Simulation summary

We ran r2SCAN+D3(BJ) on O (oxygen) [Cmcm] and found that its unit cell dimension c is 3.002 Å and its D_calc is 2.297 g cm⁻³. When O (solid) is measured, the density is 1.568 g/cm³ (0 K).

When CdAs2O6 (cadmium metaarsenate) [P-31m] is calculated with r2SCAN-L, the formation enthalpy is -1.33 eV/atom.

We ran hybrid DFT (HSE06) on MnHgSeTe [Cm] and found that its net spin moment is 0.00 μB per atom.

We ran PET-OMat-S (machine-learned potential) on AlBN2 [Pmc21] ((100) biaxial strain, ε = -3.6%) and found that its strain energy is 43.48 meV atom⁻¹ and its average of the two in-plane principal stresses (tension taken as positive) is -24.28 GPa.

We ran DFT (PBEsol) on CaRu2SiGe [I4mm] and found that its in-plane ρ0 × λ (⊥ c) is 19.33 10⁻¹⁶ Ω m², its out-of-plane (c-axis) ρλ product is 45.95 10⁻¹⁶ Ω m², its Voigt-Reuss-Hill Poisson ratio ν_VRH is 0.286, its longitudinal sound velocity vl (polycrystalline) is 5.553 km s⁻¹, its transverse acoustic velocity vT in polycrystalline form is 3.039 km s⁻¹ and its θD from elastic constants is 391.4 K.

When BSi2Bi [I-42d] is calculated with vdW-DF2, the volume is 21.1 Å3/atom.

We ran SCAN on PtIn4 [Pm-3m] (remark: doubtful: it includes the strain energy of another functional's geometry) and found that its formation enthalpy is -0.21 eV/atom.

When Ba2Cu2HfSeS4 [C2/m] is calculated with DFT (r2SCAN) (remark: doubtful: the gap is so narrow that the bands may be inverted), the average electron effective mass is 0.45 m_e.

When Zn2Si2PSb3 [C2] is calculated with DFT (PBEsol) (remark: without LO-TO splitting), the highest phonon wavenumber at q = 0 (without LO–TO splitting) is 428 1/cm.

When Cs2SiGeH6 [Pm] is calculated with MACE-MPA-0+D3(BJ) (machine-learned potential) (remark: doubtful: it relaxed to a cell whose proportions differ from the given one's by over 8%), the wavenumber of the lowest-lying optical phonon at the Brillouin zone centre (negative if imaginary) is 38.69 1/cm.

We ran DFT (r2SCAN) on Hg6S3Se2Te [P3m1] and found that its D_calc is 7.640 g cm⁻³, its unit-cell parameter a is 4.324 Å and its Hg-site bond length averaged over the 4 nearest neighbours is 2.655 Å.

When Cu2SnS2Se [Imm2] is calculated with PET-OMAD-S (machine-learned potential), the wavenumber of the lowest-lying optical phonon at the Brillouin zone centre (negative if imaginary) is 58.75 1/cm.

When NaLaOsH6 [F-43m] is calculated with DFT (PBEsol), the ε(0) is 12.1.

We ran r2SCAN+rVV10 on GeSeTe [P21/m] and found that its volume is 26.9 Å3/atom.

We ran rMS-RPBEl on La4Sc [R-3m] and found that its volume is 34.2 Å3/atom.

When Hf4AlN2Te [P-6m2] is calculated with AM05, the calculated E_gap is 0.00 eV.